Computed values

zinc-blende gallium(III) phosphide in F-43m, vacancy–nitrogen complex (VP–NP), charge 0, spin 1/2, about C1 symmetry, nucleus: P with 4 Ga at 2.35 to 2.45 Å, 2.45 Å from the atom with the most spin by r²SCAN on HSE06 geometries (remark: this charge is never the stable one; the isotropic part lacks core polarization) -> isotropic component of the phosphorus-31 hyperfine tensor 160 MHz, ³¹P anisotropic hyperfine coupling constant b (A∥ = a + 2b) 18.0 MHz